crystal	system	theory	remark	result
a-In-Zn-O (cation ratio In:Zn = 1:2)	Zn atom (bonded to 5 O; 3.49 Å from the defect) at interstitial H (charge -1; as H on metal; nearest metals Zn at 1.9 Å, In at 1.9 Å, Zn at 1.9 Å, Zn at 3.2 Å and Zn at 3.2 Å)	r2SCAN	such values missed their lab check; a learned potential made the glass; usually not the lowest form at this charge; includes a lasting rearrangement of the glass	C_Q(⁶⁷Zn) 24.2 MHz; electric field gradient asymmetry parameter 0.20
a-Ga-Zn-O (cation ratio Ga:Zn = 1:2)	Zn atom (bonded to 3 O; to 4 O without the defect; 1.63 Å from the defect) at an O vacancy with one H 2.4 Å away (charge -1; as H on metal; the missing O was bonded to 1 Ga and 3 Zn; the metals nearest to the vacant site are Zn at 1.6 Å, Ga at 1.8 Å, Zn at 2.0 Å, Zn at 2.5 Å and Zn at 3.5 Å)	LAK on r2SCAN geometries	such values missed their lab check; a learned potential made the glass; metals trap two of the electrons, and in HSE06 such forms are almost never as stable as charge +1	C_Q(⁶⁷Zn) -16.3 MHz
amorphous In-Zn oxide (In:Zn = 1:3)	Zn atom (bonded to 4 O; 3.61 Å from the defect) at interstitial H (charge -1; as H on metal; nearest metals Zn at 1.6 Å, Zn at 1.9 Å, In at 2.2 Å, Zn at 3.0 Å and Zn at 3.1 Å)	LAK on r2SCAN geometries	such values missed their lab check; a learned potential made the glass; usually not the lowest form at this charge	C_Q(⁶⁷Zn) 11.1 MHz
a-In-Zn-O (cation ratio In:Zn = 1:5)	Zn atom (bonded to 4 O at 1.95 to 2.03 Å) (the higher in coupling of 2 such), pristine, quenched model 4	HSE06 on r2SCAN geometries	such values missed their lab check; a learned potential made the glass	C_Q(⁶⁷Zn) 14.5 MHz